Simulation summary

aqueous conversion of [Ti(OH)4(H2O)]⁻ (trigonal bipyramidal, doublet) to [Ti(OH)4]⁻ (tetrahedral, doublet), mass-balanced with liquid-phase water; LC-ωPBE-D3(BJ)/SMD//B3LYP-D4 with no outer waters (remark: not checked against measurements); standard Gibbs energy change at 25 °C -1.2 kJ/mol
a-InGaZnO₄, O atom (bonded to 3 In and 1 Zn; 2.91 Å from the defect) at interstitial H (charge -1; as a hydroxyl; nearest metals In at 2.5 Å, In at 2.5 Å, In at 2.6 Å, Zn at 2.9 Å and Ga at 3.1 Å); r2SCAN (remark: such values missed their lab check; a learned potential made the glass; metals trap two of the electrons, and in HSE06 such forms are almost never as stable as charge +1; includes a lasting rearrangement of the glass); quadrupole coupling C_Q of ¹⁷O 2.36 MHz; field-gradient asymmetry η 0.22
wurtzite zinc oxide in P6₃mc, no. 186, aluminum–nitrogen complex (Al_Zn–N_O), charge 0, atom: Al with 1 N at 1.81 Å and 3 O at 1.81 Å, part of the defect; r2SCAN ΔSCF (remark: such values missed their lab check, which had only other elements); core-level Al 2p binding-energy shift (relative to Al on Zn's site at charge +1) -1.15 eV; initial-state part of the Al 2p shift (relative to Al on Zn's site at charge +1) -1.00 eV; final-state (screening) part of the Al 2p shift (relative to Al on Zn's site at charge +1) -0.15 eV
Si(111) whose top-layer Si atoms each carry one H, etch step (*Si)3SiH + MeOH(g) → (*Si)3Si(OCH3) + H2(g) (MeOH replacing H), surface area of 1.15 nm² per cell; r2SCAN+rVV10; Si-O distance at the transition state (a bond that the reaction forms) 1.89 Å; H-H distance at the transition state (a bond that the reaction forms) 1.12 Å; O-H distance at the transition state (a bond that the reaction breaks) 1.13 Å; Si-H distance at the transition state (a bond that the reaction breaks) 1.80 Å; lower bound on the transition state's imaginary frequency 1087 cm-1
the reaction Al(CH3)I* → AlI* + CH3* on Cu(111); rev-vdW-DF2 (remark: this method puts whole depositions too far uphill; a bond is so stretched that an adsorbate may be little more than its pieces); reaction energy (each species adsorbed separately) 0.90 eV
monoclinic HfO2(001) between Ti3AlC(001) electrodes, C atom (bonded to 6 Ti at 2.02 to 2.10 Å; 2.9 Å from the defect's centre; 2.0 Å into the electrode from the electrode's outer plane) at interstitial H (4.1 Å into the electrode from the electrode's outer plane) in a stack; PBEsol ΔSCF on r2SCAN geometries (remark: atoms' shifts narrowly missed their lab check; one small model of the interface; the stack's own moments are left out); core-level C 1s binding energy (from the Fermi level, calibrated to one measured line) 282.40 eV; core-level C 1s binding-energy shift (relative to the mean line inside the electrode without the defect) 0.05 eV; initial-state part of the C 1s shift (relative to the mean line inside the electrode without the defect) 0.05 eV; final-state (screening) part of the C 1s shift (relative to the mean line inside the electrode without the defect) 0.00 eV
β-phase Si₃N₄ (0001) surface functionalized with fluorine at 6.0 atoms/nm² and NH at 6.0 groups/nm², etch step (*N)2SiF2 + HF(g) → (*N)SiF3 + *NH (HF breaking the Si-N back bond; once the site has reacted with 1 HF; the site also has a dative bond to *NH2), simulation cell of 1.50 nm²; r2SCAN+rVV10 (remark: this method missed its lab check on barriers; other bonds change too); reverse barrier 2.23 eV
nitrogen ingress at the (100) face of rhodium, N coverage 1.7 atoms/nm², from the most stable surface site to the most stable subsurface site up to 2.15 Å deep; rev-vdW-DF2; overall barrier (without zero-point energy) 1.68 eV; zero-point correction to the barrier 0.02 eV; rate prefactor (300 °C) 3.7e+12 s⁻¹
RuAl in Pm-3m, step along [010] on the Al-ended (100) surface, unreconstructed, one layer high, from the vicinal (201) surface with terraces 6.0 Å wide, second lowest-energy edge termination in PBEsol at midway chemical potentials, whose least coordinated atom is Al with 8 neighbours, with 0.5 fewer Al atoms per period than the crystal and its terraces would have, for the Ru atom with 13 neighbours within 3.09 Å; PBEsol; outward displacement from the bulk site (normal to the vicinal surface) 0.05 Å; mean change in its bond lengths from the bulk -0.1 %; centre of its occupied d states (relative to the Fermi level) -2.27 eV
alpha-quartz silica in P3₂21, no. 154, arsenic–nitrogen complex (As_Si–N_O), charge +1, spin 1/2, about C1 symmetry, nucleus: O with 2 Si at 1.59 to 1.62 Å, 2.63 Å from the atom with the most spin; r2SCAN on HSE06 geometries; quadrupole coupling eQVzz/h of ¹⁷O -5.05 MHz; net spin on the atom (in its Voronoi cell) 0.007 electrons
aqueous Ga(OH)₂(H₂O)-SbH₂ + H₃PO₄ reaction (Ga–Sb cleavage, GaSb cluster model), 3 extra explicit H2O, [etchant] = 1 M, incoming ligand coordinates to the metal first; LC-ωPBE-D3(BJ)/SMD//B3LYP-D4 (remark: this method missed its lab check; includes the metal's uptake of water; the metal may hold too few waters); Gibbs energy of the reactant complex relative to the separated reactants (25 °C) -21.8 kJ/mol; Gibbs energy of the first transition state relative to the separated reactants (Ga-O forms, 25 °C) 12.6 kJ/mol; Gibbs energy of the first intermediate relative to the separated reactants (with the bond whole and a new group other than water on the metal, 25 °C) -30.5 kJ/mol; Gibbs energy of the second transition state relative to the separated reactants (2 H transfers, 25 °C) 45.0 kJ/mol; Gibbs energy of the second intermediate relative to the separated reactants (with the bond whole and a new group other than water on the metal, 25 °C) 4.7 kJ/mol; Gibbs energy of the third transition state relative to the separated reactants (Ga-Sb breaks, 25 °C) 30.7 kJ/mol
gas-phase ion-pair formation e⁻ + Cu(acac)(SMe2) → Cu(SMe2)⁺ + acac⁻ + e⁻, acac: acetylacetonato; PBE0-D3(BJ)//ωB97X-D3(BJ) (remark: not checked against measurements); thermochemical threshold energy at 0 K 7.02 eV
ZrO₂:Sr (monoclinic P21/c, Sr = 6.25% of cations, compensating V_O = 3.12% of O sites, adjacent cation planes ⊥ polar-phase b filled sequentially with Sr), σ = 0, Zr₃₀Sr₂O₆₂ supercell; HSE06 (remark: not checked against measurements); calculated band gap (counting any defect levels) 5.20 eV
amorphous indium gallium zinc oxide with an atomic ratio of In:Ga:Zn = 1:3:6, Zn atom (with a share of the trapped electrons; neighbours O at 1.91 and 1.97 Å; nearest metal In at 2.61 Å; 3.76 Å from the defect) at interstitial H (charge -1; as a hydroxyl; nearest metals Zn at 2.4 Å, Zn at 2.4 Å, Zn at 2.6 Å, Ga at 2.7 Å and Ga at 2.8 Å); LAK ΔSCF on r2SCAN geometries (remark: not checked against measurements; a learned potential made the glass; metals trap two of the electrons, and in HSE06 such forms are almost never as stable as charge +1; includes a lasting rearrangement of the glass; without the cell's charged background, about 0.2 eV higher per unit of positive charge); core-level Zn 2p binding-energy shift (relative to its element's mean in the defect-free film) 0.29 eV
4H-silicon carbide, aluminum–fluorine complex (Al_Si–Fᵢ), 4H polytype, charge 0, Cs symmetry, atom: the defect's Al, with 1 F, 4 C and 3 Si as neighbours; r2SCAN; on-site force constant (stiffest axis, with all other atoms held) 25.1 eV/Å²; on-site force constant (middle axis, with all other atoms held) 24.3 eV/Å²; on-site force constant (softest axis, with all other atoms held) 19.3 eV/Å²
Sr–W pair (neutral atoms, isolated), lowest-energy spin-unrestricted solution found; scalar-relativistic r2SCAN; expectation value of S² (0.8 Å apart) 0.00; expectation value of S² (0.9 Å apart) 0.00; expectation value of S² (1 Å apart) 2.01; expectation value of S² (1.1 Å apart) 2.01; expectation value of S² (1.2 Å apart) 2.01; expectation value of S² (1.3 Å apart) 2.01
first transition state in the aqueous oxidation of the Si-Si bond of Si(OH)3-SiH3 (a cluster model of silicon) by H2O2 with H3O⁺, 3 further explicit waters, etchant at 1 mol/L, its parts already together, multistep oxidation; at this point: Si-O forms and 2 H transfers; ωB97M-V/SMD//B3LYP-D4; Si-Si Wiberg bond order (bond to the leaving group) 0.89; intrinsic atomic orbital charge on the central Si 1.51 e; intrinsic atomic orbital charge on the leaving Si 0.28 e; Si-O Wiberg bond order (forming bond) 0.39
layer of adsorbed NH₂ on N-terminated ε-TaN(101̄1), in-plane cell area 1.12 nm²; optB88-vdW//rev-vdW-DF2 (remark: not checked against measurements; the surface itself rearranges); mean formation energy per adsorbate (11.6 per nm², against NH3(g) and H2(g)) -0.86 eV
O vacancy near the o-Hf₀.₅Zr₀.₅O₂(100)/a-Al₂O₃ interface, 0.0 Å into the amorphous Al2O3 from interface 1, total charge 0, reaction: among the atoms of the O vacancy + H2, a step that breaks Al-H and Al-H and forms Zr-H and Hf-H; RPBE + transition-state theory with a kT/h prefactor (remark: one path at one site in one model; a more direct path may be much lower; a higher saddle may be missing; more than one step, with one saddle converged; the products have a lower arrangement; not checked against measurements); log10 of the zero-point-corrected reverse rate per second (at 125 °C) 2.9; log10 of the zero-point-corrected reverse rate per second (at 400 °C) 7.2
amorphous indium gallium zinc oxide with an atomic ratio of In:Ga:Zn = 2:2:1, O atom (bonded to 2 Ga and 1 Zn at 1.86 to 1.97 Å), quenched structure 6, no defects; r2SCAN (remark: such values missed their lab check; a learned potential made the glass); quadrupole coupling C_Q of ¹⁷O 5.19 MHz; field-gradient asymmetry η 0.29
baddeleyite-type hafnium oxide, hydrogen dopant on an oxygen site (H_O), threefold O site, charge -1, H relaxed off the site, no free-carrier scattering, 1e20 defects/cm³, axes a < b < c; HSE06 (partly with r2SCAN force constants) + T-matrix and Boltzmann transport (remark: the same calculation in r2SCAN missed its lab check on dopants that give free carriers; the defect's scattering is probably a little low; the change in the bonds probably reaches beyond the atoms calculated; the host's anharmonic force constants fit less well than usual; rough, as an atom is too loosely held to be harmonic); lattice thermal conductivity at 300 K (along a) 10.1 W/(m K); lattice thermal conductivity at 300 K (along b) 10.4 W/(m K); lattice thermal conductivity at 300 K (perpendicular to a and b) 8.83 W/(m K)
fluorite-type PtSn₂; r2SCAN; lattice constant a 6.480 Å; vs measured: a = 6.425 Å (fluorite type)
polar orthorhombic (Pca21) HfO2 with Al on 18.8% of the cation sites and compensating vacancies on 4.69% of the O sites, stress-free, one quasi-random Hf26Al6O61 cell, uniform polarization reversal with oxygen crossing the cation planes, through Pbcm; r2SCAN (remark: not checked against measurements; the polar phase is strongly distorted); switching barrier 171.1 meV per formula unit; energy of the reversed state relative to the start, with the dopants left in place -20.6 meV per formula unit; spontaneous polarization (half the charge switched along c) 88.3 μC/cm²
amorphous indium gallium zinc oxide with an atomic ratio of In:Ga:Zn = 10:1:1, O atom (bonded to 3 In and 1 Zn at 1.93 to 2.21 Å), quenched structure 2, no defects; HSE06 on r2SCAN geometries (remark: such values missed their lab check; a learned potential made the glass); quadrupole coupling C_Q of ¹⁷O -2.23 MHz